Simulation summary

According to r2SCAN, Au in solid solution in Nb2N (space group #162) (Δμi ≤ 0 and vacancy E_f ≥ 0 as the only bounds on the rich limits, no limits from other compounds) (remark: this method missed its lab check) has an activation energy for Nb-vacancy-mediated diffusion at equilibrium under Nb-rich conditions, referenced to the most stable site of 5.84 eV and an activation energy for Nb-vacancy-mediated diffusion at equilibrium under N-rich conditions, referenced to the most stable site of 4.26 eV.

At the r2SCAN molecular dynamics level, a lattice Te atom given an initial recoil energy in Sb2Te3 (tetradymite structure, PKA bonded to 3 Sb, 140-atom supercell at 0 K, r2SCAN+rVV10 lattice, recoil about 3° off a bond axis, pointing toward that neighbour, 3° from the nearest bond direction, 53° from the c axis, impact parameter 0.2 Å with the Sb atom 3.0 Å ahead) (remark: not checked against measurements; may depend on the cell's size, as an interstitial ended nearer an image of its vacancy; a replacement chain ran right across the periodic cell, so a large crystal's damage may differ; from the kinematics of one head-on collision with a free atom) shows a lowest Xe ion impact energy that can deliver the threshold recoil for any residual damage of 34.2 eV and an E_min of electrons to transfer Ed (any surviving defect) of 1000 keV.

At the r2SCAN+rVV10 level, the band of the bend of CH bonded to two C and W (mixed with the C-N stretch of NH bonded to C and two W; the 2nd highest in wavenumber of 7 such; 2 modes per cell) at the reacting site after the step aniline → NHPh* + H* (aniline dissociates at a bond to H) on bare W(110) (1.1 nm² cell) (remark: such values missed their lab check in r2SCAN+rVV10; the product may have lower forms) shows a position of the band's lowest-lying mode in the harmonic approximation of 1112 cm⁻¹ and a highest harmonic frequency in the band of 1116 cm⁻¹.

According to r2SCAN, Al at the coincidence-site interface joining Ru(0001) to TiN(001) (A = 1.01 nm² per solute, coincidence lattice of 16:11 surface meshes, azimuthal rotation 4.3°, TiN strained by 3.1% and -0.2%) (remark: not checked against measurements; an idealized interface, with no sites tried inside the TiN) has a segregation energy at the preferred site with respect to the substitutional position in bulk Ru (negative = exothermic) of -0.60 eV.